{"compound": "Pd5AgAu2", "space_group": "Pbam", "method": "r²SCAN", "bare intraband plasma frequency ħω_p [eV]": 4.83, "smallest principal value of unscreened ħω_p [eV]": 4.65, "plasmonic quality factor −ε_1/ε_2 at 633 nm": 0.56, "α_s (opaque sample) [%]": 33, "T_vis of a 10 nm film [%]": 27, "energy width ΔE of the hyperbolic window [eV]": 0.00}
{"compound": "Si1 V7", "space_group": "No. 139", "method": "r²SCAN", "bare intraband plasma frequency ħω_p [eV]": 3.83, "smallest principal value of unscreened ħω_p [eV]": 3.38, "lowest plasmon energy [eV]": 20.56, "α_s (opaque sample) [%]": 39, "T_vis of a 10 nm film [%]": 23, "energy width ΔE of the hyperbolic window [eV]": 0.00}
{"compound": "Cu6 Li1 Rh1", "space_group": "No. 187", "method": "r²SCAN", "bare intraband plasma frequency ħω_p [eV]": 4.40, "smallest principal value of unscreened ħω_p [eV]": 4.30, "plasmonic quality factor −ε_1/ε_2 at 633 nm": 0.32, "α_s (opaque sample) [%]": 34, "T_vis of a 10 nm film [%]": 22, "energy width ΔE of the hyperbolic window [eV]": 0.00}
{"compound": "P1 Pd1 Si1", "space_group": "No. 12", "method": "r²SCAN", "bare intraband plasma frequency ħω_p [eV]": 1.97, "smallest principal value of unscreened ħω_p [eV]": 1.41, "lowest plasmon energy [eV]": 18.94, "α_s (opaque sample) [%]": 59, "T_vis of a 10 nm film [%]": 31, "energy width ΔE of the hyperbolic window [eV]": 0.11}
{"compound": "YbAs", "space_group": "Fm-3m", "method": "r²SCAN", "bare intraband plasma frequency ħω_p [eV]": 3.50, "α_s (opaque sample) [%]": 55, "T_vis of a 10 nm film [%]": 55, "average interband dielectric loss factor ε″ over the 800–2500 nm band": 16}
{"compound": "Ag3 Mn1 Pd4", "space_group": "No. 139", "method": "r²SCAN", "bare intraband plasma frequency ħω_p [eV]": 5.75, "plasmonic quality factor −ε_1/ε_2 at 633 nm": 0.20, "α_s (opaque sample) [%]": 37, "T_vis of a 10 nm film [%]": 25, "energy width ΔE of the hyperbolic window [eV]": 0.00, "average interband dielectric loss factor ε″ over the 800–2500 nm band": 24}
{"compound": "Rh1 Yb1", "space_group": "No. 221", "method": "r²SCAN", "bare intraband plasma frequency ħω_p [eV]": 5.02, "lowest plasmon energy [eV]": 11.57, "plasmonic quality factor −ε_1/ε_2 at 633 nm": 0.48, "α_s (opaque sample) [%]": 38, "T_vis of a 10 nm film [%]": 37, "average interband dielectric loss factor ε″ over the 800–2500 nm band": 29}
{"compound": "TlCu2Te2", "space_group": "I4/mmm", "method": "r²SCAN", "bare intraband plasma frequency ħω_p [eV]": 3.37, "smallest principal value of unscreened ħω_p [eV]": 1.76, "lowest plasmon energy [eV]": 1.51, "width of the transparency window above the plasmon [eV]": 0.00, "α_s (opaque sample) [%]": 58, "T_vis of a 10 nm film [%]": 44}
{"compound": "Pt1 Sb2 Sr2", "space_group": "No. 12", "method": "r2SCAN+rVV10", "bare intraband plasma frequency ħω_p [eV]": 2.37, "smallest principal value of unscreened ħω_p [eV]": 1.59, "lowest plasmon energy [eV]": 12.43, "α_s (opaque sample) [%]": 59, "T_vis of a 10 nm film [%]": 35, "energy width ΔE of the hyperbolic window [eV]": 0.32}
{"compound": "Ga2 Pd1 Zr1", "space_group": "No. 63", "method": "r²SCAN", "bare intraband plasma frequency ħω_p [eV]": 4.04, "smallest principal value of unscreened ħω_p [eV]": 3.30, "lowest plasmon energy [eV]": 14.55, "α_s (opaque sample) [%]": 46, "T_vis of a 10 nm film [%]": 22, "energy width ΔE of the hyperbolic window [eV]": 0.00}
{"compound": "Au15 Ba2 Pd2", "space_group": "No. 166", "method": "r²SCAN", "bare intraband plasma frequency ħω_p [eV]": 4.59, "smallest principal value of unscreened ħω_p [eV]": 4.21, "plasmonic quality factor −ε_1/ε_2 at 633 nm": 0.42, "α_s (opaque sample) [%]": 37, "T_vis of a 10 nm film [%]": 33, "energy width ΔE of the hyperbolic window [eV]": 0.00}
{"compound": "Hf3Rh2Ga3", "space_group": "P-62m", "method": "r²SCAN", "bare intraband plasma frequency ħω_p [eV]": 4.22, "smallest principal value of unscreened ħω_p [eV]": 3.21, "lowest plasmon energy [eV]": 16.72, "plasmonic quality factor −ε_1/ε_2 at 633 nm": 0.00, "α_s (opaque sample) [%]": 40, "T_vis of a 10 nm film [%]": 21}
{"compound": "La2 P1 S1", "space_group": "No. 59", "method": "r2SCAN+rVV10", "bare intraband plasma frequency ħω_p [eV]": 4.23, "smallest principal value of unscreened ħω_p [eV]": 3.93, "lowest plasmon energy [eV]": 1.54, "width of the transparency window above the plasmon [eV]": 0.44, "α_s (opaque sample) [%]": 56, "T_vis of a 10 nm film [%]": 70}
{"compound": "BaCaAuSi3", "space_group": "Fmmm", "method": "r²SCAN", "bare intraband plasma frequency ħω_p [eV]": 1.62, "smallest principal value of unscreened ħω_p [eV]": 1.13, "lowest plasmon energy [eV]": 12.08, "α_s (opaque sample) [%]": 57, "T_vis of a 10 nm film [%]": 25, "energy width ΔE of the hyperbolic window [eV]": 0.00}
{"compound": "Cu1 Mg7", "space_group": "No. 187", "method": "r²SCAN", "bare intraband plasma frequency ħω_p [eV]": 6.33, "smallest principal value of unscreened ħω_p [eV]": 6.19, "lowest plasmon energy [eV]": 11.15, "plasmonic quality factor −ε_1/ε_2 at 633 nm": 2.5, "α_s (opaque sample) [%]": 14, "T_vis of a 10 nm film [%]": 21}
{"compound": "Bi1 Pt1 Te1", "space_group": "No. 31", "method": "r2SCAN+rVV10", "bare intraband plasma frequency ħω_p [eV]": 4.51, "smallest principal value of unscreened ħω_p [eV]": 4.23, "lowest plasmon energy [eV]": 16.37, "α_s (opaque sample) [%]": 45, "T_vis of a 10 nm film [%]": 21, "energy width ΔE of the hyperbolic window [eV]": 0.00}
{"compound": "As1 Ge1 Se2 Th4", "space_group": "No. 10", "method": "r2SCAN+rVV10", "bare intraband plasma frequency ħω_p [eV]": 4.91, "lowest plasmon energy [eV]": 13.45, "α_s (opaque sample) [%]": 47, "T_vis of a 10 nm film [%]": 58, "energy width ΔE of the hyperbolic window [eV]": 0.00, "average interband dielectric loss factor ε″ over the 800–2500 nm band": 16}
{"compound": "NdZnIn", "space_group": "P63/mmc", "method": "r²SCAN", "bare intraband plasma frequency ħω_p [eV]": 3.27, "smallest principal value of unscreened ħω_p [eV]": 2.10, "lowest plasmon energy [eV]": 12.08, "α_s (opaque sample) [%]": 48, "T_vis of a 10 nm film [%]": 35, "energy width ΔE of the hyperbolic window [eV]": 0.01}
{"compound": "Fe3 Pd1", "space_group": "No. 123", "method": "r²SCAN", "bare intraband plasma frequency ħω_p [eV]": 5.95, "smallest principal value of unscreened ħω_p [eV]": 5.88, "plasmonic quality factor −ε_1/ε_2 at 633 nm": 0.22, "α_s (opaque sample) [%]": 34, "T_vis of a 10 nm film [%]": 24, "energy width ΔE of the hyperbolic window [eV]": 0.00}
{"compound": "TaNbGa2", "space_group": "Pmc21", "method": "r²SCAN", "bare intraband plasma frequency ħω_p [eV]": 2.78, "smallest principal value of unscreened ħω_p [eV]": 2.37, "lowest plasmon energy [eV]": 18.27, "α_s (opaque sample) [%]": 46, "T_vis of a 10 nm film [%]": 24, "energy width ΔE of the hyperbolic window [eV]": 0.00}
{"compound": "Ir1 N1 Ti3", "space_group": "No. 221", "method": "r²SCAN", "bare intraband plasma frequency ħω_p [eV]": 4.38, "lowest plasmon energy [eV]": 12.42, "α_s (opaque sample) [%]": 45, "T_vis of a 10 nm film [%]": 24, "average interband dielectric loss factor ε″ over the 800–2500 nm band": 28}
{"compound": "Ag3 Ba2 Bi4 Ca1", "space_group": "No. 115", "method": "r2SCAN+rVV10", "bare intraband plasma frequency ħω_p [eV]": 3.76, "smallest principal value of unscreened ħω_p [eV]": 0.45, "lowest plasmon energy [eV]": 10.76, "α_s (opaque sample) [%]": 53, "T_vis of a 10 nm film [%]": 30, "energy width ΔE of the hyperbolic window [eV]": 0.83}
{"compound": "Sr2Mg4Au3In", "space_group": "P-4m2", "method": "r²SCAN", "bare intraband plasma frequency ħω_p [eV]": 4.91, "smallest principal value of unscreened ħω_p [eV]": 3.19, "lowest plasmon energy [eV]": 8.99, "plasmonic quality factor −ε_1/ε_2 at 633 nm": 1.5, "α_s (opaque sample) [%]": 25, "T_vis of a 10 nm film [%]": 38}
{"compound": "Mo1 Ta1 W2", "space_group": "No. 47", "method": "r²SCAN", "bare intraband plasma frequency ħω_p [eV]": 6.97, "smallest principal value of unscreened ħω_p [eV]": 6.75, "lowest plasmon energy [eV]": 15.38, "plasmonic quality factor −ε_1/ε_2 at 633 nm": 0.10, "α_s (opaque sample) [%]": 36, "T_vis of a 10 nm film [%]": 20}